Simulation summary

r2SCAN run on tetragonal ordered Mg0.5Zn0.5SiAs2 [I-4, #82], Mg and Zn on each other's sites, charge: 0 finished: energy cost of swapping two nearby atoms = -0.10 eV
r2SCAN+U run on rhombohedral Mn2La3Sb3O14 [R-3m, #166], La and Mn on each other's sites, charge: 0 finished: energy cost of swapping two nearby atoms = 0.60 eV
r2SCAN+rVV10 run on β-germanium disulphide [P2_1/c, #14], Ge and S on each other's sites, charge: 0 (remark: ends as another defect, in which an exchanged atom lies far from the site that it was given) finished: energy cost of swapping two nearby atoms = 2.99 eV
r2SCAN+U run on cubic magnesium nickel oxide (Mg6NiO8) [Fm-3m, #225], Mg and Ni on each other's sites, charge: 0 finished: energy cost of swapping two nearby atoms = 2.58 eV